DFT results

diamond-cubic germanium (Fd-3m, No. 227), substitutional In atom, at the experimental lattice parameters, charge state -1 | r2SCAN (remark: such values missed their lab check; one k-point can split like atoms by about 0.3 eV) | ΔE_B(Ge 2p) relative to the perfect crystal (initial state, mean of 4 atoms 2.6 Å from the defect centre): -0.67 eV | ΔE_B(Ge 2p) relative to the perfect crystal (initial state, mean of 11 atoms 4.0 Å from the defect centre): -0.25 eV
zinc-blende Si0.5Ge0.5, Si vacancy next to an interstitial H atom, chemically ordered alloy, defect charge +1 | r2SCAN (remark: such values missed their lab check; one k-point can split like atoms by about 0.3 eV) | defect-induced change in the 2p binding energy of one germanium atom 2.0 Å from the center of the defect (initial-state model, relative to the perfect crystal): -0.17 eV | ΔE_B(Ge 2p) relative to the perfect crystal (initial state, mean of 3 atoms 2.5 Å from the defect centre): 0.57 eV
alpha-quartz germanium oxide (P3121, No. 152), Ge vacancy, net charge -4 e | r2SCAN (remark: such values missed their lab check; an unsure alignment) | defect-induced change in the 2p binding energy of one germanium atom 3.6 Å from the center of the defect (initial-state model, relative to the perfect crystal): -1.93 eV | ΔE_B(O 1s) relative to the perfect crystal (initial state, mean of 2 atoms 3.9 Å from the defect centre): -2.15 eV | initial-state Ge 2p core-level binding-energy shift relative to the perfect crystal (single atom 4.3 Å from the defect center, lower value of the 2 inequivalent sites at that distance): -2.34 eV | initial-state Ge 2p core-level shift (CLS, binding-energy scale) from pristine bulk for one atom in the shell 4.3 Å from the defect center, higher in value of the shell's 2 site classes: -2.21 eV | initial-state O 1s core-level binding-energy shift relative to the perfect crystal (single atom 4.3 Å from the defect center, lower value of the 2 inequivalent sites at that distance): -2.44 eV | initial-state O 1s core-level shift (CLS, binding-energy scale) from pristine bulk for one atom in the shell 4.3 Å from the defect center, higher in value of the shell's 2 site classes: -2.36 eV